| Formula | System | Theory | Remark | Result |
|---|---|---|---|---|
| amorphous InGaZnO4 (cooled at 270 K/ps) | O atom (bonded to 2 Ga and 1 Zn; 3.70 Å from the defect) at interstitial H (charge -1; as H on metal; nearest metals Zn at 1.7 Å, In at 2.0 Å, Zn at 2.1 Å, Ga at 2.7 Å and Ga at 3.4 Å) | HSE06 on r2SCAN geometries | such values missed their lab check; a learned potential made the glass; usually not the lowest form at this charge | ¹⁷O quadrupole coupling constant (C_Q) 6.35 MHz |
| clean Mo(110) surface | Cl atom (in BCl2; bonded to B, and to Mo of the surface) of the adsorbed product of the step BCl3 → BCl2* + Cl*, areal coverage of 0.89 per square nanometer | PBEsol ΔSCF on r2SCAN+rVV10 geometries | its lab check passed, but had no case like this; the product may have lower forms | chlorine 2p3/2 electron binding energy below the Fermi level after calibration against a single experimental peak 199.29 eV |